Q: What does DFT (r2SCAN) give for cubic Cu₂ZrSn [Fm3̄m]?
A: The incompressibility is 129 GPa.

Task: estimate the r2SCAN+rVV10 result for monoclinic SrGeSe₂ [Cc].
Answer: cell volume per atom 29 Å³ per atom